- amorphous SiO2 with 4.1 OH per nm², band of the bend of OH bonded to Si (mixed with the motion of the slab's own bonds; the lower in wavenumber of 2 such; one mode per cell) at the reacting site before the step O-H* + Si(nPr)Cl3 → O-Si(nPr)Cl2* + HCl, 1.5 nm² cell: r2SCAN+rVV10 (remark: one small patch, and a learned potential made the glass; less sure, as it couples to atoms that were held) share of the assigned vibration in the band 70 %